Calculated properties

DFT-PBEsol run on ordered Ge₀.₇₅Si₀.₂₅ (R3m, #160), -1.2% isotropic strain within the (112̄0) plane finished: a-axis length = 3.947 Å, unit-cell edge length c = 19.22 Å, mass density = 4.686 g cm⁻³, mean nearest-neighbour (NN) spacing = 2.399 Å, shortest Si–neighbor distance in the first coordination shell = 2.384 Å, longest Si bond length in the first coordination shell = 2.416 Å
DFT (r2SCAN) run on SrCdF4 (P4/mmm) finished: theoretical smallest valence-to-conduction band gap at the same k-point = 4.907 eV